Simulation summary

Compound, System, Theory, Remark, Result
asymmetric 48.2° grain boundary (5 -7 1)/(-1 -1 1) (Σ15) in fcc Al, -, LAK + Landauer transport, the same calculation in r2SCAN missed its lab check, RA 0.364 fΩ m²; average reflection probability R for electrons incident from the (5 -7 1) grain 32.5 %; average reflection probability R for electrons incident from the (-1 -1 1) grain 33.7 %; G/A (Landauer) 0.9085 ×10¹⁵ S/m²
the hcp Os(0001) / fcc Ir(111) junction, "listed from the bottom up, strained by up to 0.4%, close-packed rows parallel", PBEsol+SOC + Landauer transport, the same calculation in r2SCAN missed its lab check; an idealized interface, RA 0.347 fΩ m²; mean probability of electron backscattering into the lower Os for incidence from that side 26.5 %; mean electron reflection probability for incidence from the upper Ir 43.6 %; G/A (Landauer) 1.010 ×10¹⁵ S/m²
the Σ3 (22-1)/(001)[1-10] asymmetric tilt grain boundary in rock-salt TaC, -, r2SCAN + Landauer transport, this method missed its lab check on pure metals' clean boundaries; may not be converged, RA 1.90 fΩ m²; average reflection probability R for electrons incident from the (22-1) grain 69.0 %; average reflection probability R for electrons incident from the (001) grain 63.1 %; G/A (Landauer) 0.3480 ×10¹⁵ S/m²
Σ25 (534)[11-2] symmetric tilt grain boundary in CsCl-type NiAl, -, PBEsol + Landauer transport, the same calculation in r2SCAN missed its lab check on pure metals' clean boundaries, RA 0.535 fΩ m²; average probability of electron reflection 36.4 %; G/A (Landauer) 0.6804 ×10¹⁵ S/m²
hcp Os (31-42) twin boundary, -, LAK + Landauer transport, the same calculation in r2SCAN missed its lab check, RA 1.53 fΩ m²; average probability of electron reflection 64.8 %; G/A (Landauer) 0.4235 ×10¹⁵ S/m²
the hcp Ru(0001) / 12.3 B atoms per nm² / hcp Ru(0001) junction, "listed from the bottom up, close-packed rows parallel", LAK + Landauer transport, the same calculation in r2SCAN missed its lab check on sharp joins of pure metals; an idealized interface, RA 0.677 fΩ m²; average probability of electron reflection 53.6 %; G/A (Landauer) 0.7917 ×10¹⁵ S/m²
Σ43 (335)[1-10] symmetric tilt grain boundary in CsCl-type IrAl, -, PBEsol+SOC + Landauer transport, the same calculation in r2SCAN missed its lab check on pure metals' clean boundaries; may not be converged, RA 4.47 fΩ m²; average probability of electron reflection 57.8 %; G/A (Landauer) 0.1294 ×10¹⁵ S/m²
the Σ27 (115)[1-10] symmetric tilt grain boundary in rock-salt HfN, -, PBEsol+SOC + Landauer transport, the same calculation in r2SCAN missed its lab check on pure metals' clean boundaries, RA 2.19 fΩ m²; average probability of electron reflection 70.1 %; G/A (Landauer) 0.3200 ×10¹⁵ S/m²
melt-quenched W2B film of about 10 Å thickness between two fcc Cu(111) crystals, "lowest-energy of 3 small samples, listed bottom to top, close-packed rows parallel, both leads aligned", LAK + Landauer transport, the same calculation in r2SCAN missed its lab check on sharp joins of pure metals; a learned potential made the glass; the film has reacted with the leads, RA 2.39 fΩ m²; average probability of electron reflection 72.7 %; G/A (Landauer) 0.3040 ×10¹⁵ S/m²
Σ17 (410)[001] symmetric tilt grain boundary in rock-salt ZrN, -, LDA + Landauer transport, the same calculation in r2SCAN missed its lab check on pure metals' clean boundaries; its magnetic state is unsure, RA 1.19 fΩ m²; average probability of electron reflection 56.2 %; G/A (Landauer) 0.4705 ×10¹⁵ S/m²
hcp Ru(0001) / 3 atomic planes of Ta-terminated rock-salt TaN(111) / fcc Rh(111) junction, "stack listed bottom to top, 4:3:4 surface unit cells, maximum strain 0.3%, twist between close-packed rows of successive crystals 30° then 30°", r2SCAN + Landauer transport, this method missed its lab check on sharp joins of pure metals; an idealized interface; it has moments that may be an artifact, RA 0.994 fΩ m²; mean probability of electron backscattering into the lower Ru for incidence from that side 60.7 %; mean electron reflection probability for incidence from the upper Rh 70.0 %; G/A (Landauer) 0.6571 ×10¹⁵ S/m²
bcc Mo(001) / bcc W(001) junction, "from bottom to top, strain no more than 0.3%, close-packed rows aligned", LAK + Landauer transport, the same calculation in r2SCAN missed its lab check; an idealized interface, RA 0.335 fΩ m²; mean probability of electron backscattering into the lower Mo for incidence from that side 40.0 %; mean electron reflection probability for incidence from the upper W 8.08 %; G/A (Landauer) 0.7172 ×10¹⁵ S/m²
asymmetric 48.2° grain boundary (5 -7 1)/(-1 -1 1) (Σ15) in fluorite PtAl2, -, r2SCAN + Landauer transport, this method missed its lab check on pure metals' clean boundaries; a form of nearly equal energy has another resistance, RA 1.02 fΩ m²; average reflection probability R for electrons incident from the (5 -7 1) grain 47.7 %; average reflection probability R for electrons incident from the (-1 -1 1) grain 48.8 %; G/A (Landauer) 0.4739 ×10¹⁵ S/m²
Σ9(221) boundary between two fcc Cu grains tilted symmetrically about [1-10], -, PBEsol + Landauer transport, the same calculation in r2SCAN missed its lab check, RA 0.245 fΩ m²; average probability of electron reflection 21.9 %; G/A (Landauer) 0.8912 ×10¹⁵ S/m²
asymmetric 52.2° grain boundary (3 -4 0)/(2 -11 10) (Σ75) in CsCl-type OsAl, -, PBEsol+SOC + Landauer transport, the same calculation in r2SCAN missed its lab check on pure metals' clean boundaries; may not be converged, RA 1.33 fΩ m²; average probability of electron reflection 62.5 %; G/A (Landauer) 0.4678 ×10¹⁵ S/m²
the bcc Mo(110) / one sheet of graphene / fcc Cu(111) junction, "listed from the bottom up, matched at 7:9:9 surface cells, strained by up to 2.4%, each crystal's close-packed rows turned from the last one's by 6° then 0°, taking the sheet's zigzag rows", LAK + Landauer transport, the same calculation in r2SCAN missed its lab check on sharp joins of pure metals; an idealized interface, RA 4.11 fΩ m²; mean probability of electron backscattering into the lower Mo for incidence from that side 82.4 %; mean electron reflection probability for incidence from the upper Cu 82.2 %; G/A (Landauer) 0.2003 ×10¹⁵ S/m²
the Σ3 (771)/(113)[1-10] asymmetric tilt grain boundary in fcc Ir, -, PBEsol+SOC + Landauer transport, the same calculation in r2SCAN missed its lab check; may not be converged, RA 0.355 fΩ m²; average reflection probability R for electrons incident from the (771) grain 40.4 %; average reflection probability R for electrons incident from the (113) grain 41.0 %; G/A (Landauer) 1.148 ×10¹⁵ S/m²
Σ17 (223)[1-10] symmetric tilt grain boundary in CsCl-type RhAl, -, LAK + Landauer transport, the same calculation in r2SCAN missed its lab check on pure metals' clean boundaries, RA 3.34 fΩ m²; average probability of electron reflection 57.7 %; G/A (Landauer) 0.1726 ×10¹⁵ S/m²
C11b WSi2(110) / 4 atomic planes of bcc Ta(110) / C11b WSi2(110) junction, "stack listed bottom to top, 3:7:3 surface unit cells, maximum strain 1.9%, twist between close-packed rows of successive crystals 6° then 6°", PBEsol + Landauer transport, "the same calculation in r2SCAN missed its lab check on sharp joins of pure metals; an idealized interface; sensitive to the cell, as the crystal has few channels", RA 8.88 fΩ m²; average probability of electron reflection 54.7 %; G/A (Landauer) 0.06157 ×10¹⁵ S/m²
BCC Ta (110)/HCP Ru (0001) heterostructure, "most stable of 3 small samples, stacked bottom to top, 9:11 surface unit cells, max. strain 0.1%, 5° twist between close-packed directions, the two interfacial planes randomly intermixed (~50% of atoms exchanged)", PBEsol + Landauer transport, "the same calculation in r2SCAN missed its lab check on sharp joins of pure metals; the mixing is imposed, and needn't be stable", RA 0.946 fΩ m²; mean probability of electron backscattering into the lower Ta for incidence from that side 62.8 %; mean electron reflection probability for incidence from the upper Ru 61.1 %; G/A (Landauer) 0.6545 ×10¹⁵ S/m²
(41-54) twin–matrix interface in TaN (structure type WC), -, r2SCAN + Landauer transport, "this method missed its lab check on pure metals' clean boundaries; a lower structure may exist; sensitive to the cell, as the crystal has few channels", RA 67.0 fΩ m²; average probability of electron reflection 67.7 %; G/A (Landauer) 0.01010 ×10¹⁵ S/m²
bcc Mo(110) / 3.1 O atoms per nm² / hcp Ru(0001) junction, "written bottom/top, 14:15 surface unit cells matched, mismatch strain up to 1.4%, each crystal twisted by 11° from the previous one (close-packed rows)", r2SCAN + Landauer transport, this method missed its lab check on sharp joins of pure metals; an idealized interface, RA 0.978 fΩ m²; mean probability of electron backscattering into the lower Mo for incidence from that side 50.2 %; mean electron reflection probability for incidence from the upper Ru 64.8 %; G/A (Landauer) 0.5877 ×10¹⁵ S/m²
hcp Ru(0001) / Si-terminated fluorite CoSi2(111) junction, "from bottom to top, 16:9 cell coincidence, strain no more than 2.1%, close-packed rows aligned", LAK + Landauer transport, the same calculation in r2SCAN missed its lab check on sharp joins of pure metals; an idealized interface, RA 1.55 fΩ m²; mean probability of electron backscattering into the lower Ru for incidence from that side 75.5 %; average reflection probability of electrons arriving from the overlying CoSi2 51.1 %; G/A (Landauer) 0.4084 ×10¹⁵ S/m²
(111) interface with fcc Cu below and fcc Rh above, "listed from the bottom up, coherent, strained by up to 3.1%, close-packed rows parallel", r2SCAN + Landauer transport, this method missed its lab check; an idealized interface, RA 0.380 fΩ m²; mean probability of electron backscattering into the lower Cu for incidence from that side 14.0 %; mean electron reflection probability for incidence from the upper Rh 58.5 %; G/A (Landauer) 0.9545 ×10¹⁵ S/m²